Calculated properties

a-InGaO (In:Ga = 1:5), Ga atom (bonded to 4 O; 2.38 Å from the defect) at an O vacancy (charge +2; the missing O was bonded to 3 Ga; nearest metals Ga at 2.1 Å, Ga at 2.4 Å, Ga at 3.0 Å, Ga at 3.1 Å and Ga at 3.6 Å)
functional: LAK on r²SCAN geometries
remark: such values missed their lab check; a learned potential made the glass; includes a lasting rearrangement of the glass
quadrupole coupling C_Q of ⁷¹Ga: -23.1 MHz